According to PET-MAD-S 1.6 (machine-learned potential), InPS₂ (space group P6̄m2) (remark: without LO-TO splitting) has a highest Γ-point phonon frequency of 408 1/cm.
At the PBEsol level, D022 VAl₃ shows a frequency of the lowest Γ-point optical mode (negative values denote imaginary frequencies) of 220.7 1/cm.
At the r2SCAN+rVV10 level, WMoS₂Te₂ (space group P6̄m2) shows a frequency of the lowest Γ-point optical mode (negative values denote imaginary frequencies) of 24.26 1/cm.
According to PBEsol, In2AlAs2Sb (space group P3m1) has a formation energy per atom of -0.15 eV per atom.
According to LDA, 1T-HfS2 (space group P-3m1) has a frequency of the lowest Γ-point optical mode (negative values denote imaginary frequencies) of 153.3 1/cm.
At the PBE level, Pt₇NiGe₂Si₆ (space group Pm) (ε_[100] = +0.8%, uniaxial) shows a DOS within ~0.4 eV of E_F of 0.263 states/eV per atom.
At the SevenNet-0 (machine-learned potential) level, Sr2HfTiO6 (space group I4/m) (remark: without LO-TO splitting) shows a highest Γ-point phonon frequency of 793 1/cm.
At the LDA level, kesterite-type Cu₂ZnGeSe₄ (-4.5% equibiaxial strain in (100)) (remark: doubtful) shows an energy difference ΔE with respect to the unstrained lattice of 25.08 meV atom⁻¹.
At the PBEsol level, AlGaAs2 (space group Pm) shows a formation energy per atom of -0.36 eV per atom.
At the PBEsol level, Li₂H₆SeSO₁₀ (space group P1) (remark: doubtful) shows an electron band mass of 0.89 m_0.
At the rVV10 level, ZnIn₂P₂Cl₂ (space group R3m) shows a volume of 26.5 Å³ per atom.
According to PBE, ordered Cd₀.₂₅Zn₀.₇₅Te (space group Amm2) has an a-axis lattice constant of 4.434 Å, a b lattice parameter of 8.881 Å, a c-axis lattice parameter of 12.57 Å, a ρ of 5.495 g/cm³ and an average nearest-neighbor distance of 2.694 Å.